Computed values

- O2 on the clean SrO-terminated tetragonal SrTiO3(001) surface, intact molecule, surface coverage 0.83 nm^-2: r2SCAN+rVV10 (remark: the real surface's reconstruction is left out) shortest bond from adsorbate O to surface Sr 2.89 Å, largest change in O-O bond length on adsorption 0.017 Å